Simulation summary

With DFT (PBEsol), we obtain for the rock-salt yttrium monoarsenide (001) surface (17.2 Å thick film) a density of states within about 0.2 eV of the Fermi level of 0.109 states/eV per atom.
With DFT (PBE), we obtain for Pt₆FeMn (P4/mmm, no. 123) a net moment of 1.10 μB per atom.